DFT results

compound	space group	system	functional	remark	result
Zr3Al3C5	P63/mmc	dilute Si solute	r2SCAN	it replaces Al; with a chemical potential of -0.5 eV for the replaced atom	solution enthalpy referenced to the pure solute element -0.02 eV
Mg2SiSe4	Pnma	N on Se's site, site 4c at 0.07 0.25 0.74, in the growth that favours it most	r2SCAN with HSE06 band edges	further charges may be stable	E_f(q = +1, EF = E_VBM) 3.13 eV; E_f(q = 0, EF = E_VBM) 2.78 eV; E_f(q = -1, EF = E_VBM) 3.38 eV